crystal; case; method; Si-Cl Wiberg bond order (bond to the leaving group); intrinsic atomic orbital charge on the central Si [e]; intrinsic atomic orbital charge on the leaving Cl [e]; Si-F Wiberg bond order (new bond)
intermediate in the aqueous cleavage of the Si-Cl bond of Si(SiH3)3-Cl (a cluster model of silicon after a halogen's etch) by HF2⁻; "2 further explicit waters, etchant at 1 mol/L, associative path; at this point: adduct"; ωB97M-V/SMD//B3LYP-D4; 0.25; 0.47; -0.71; 0.46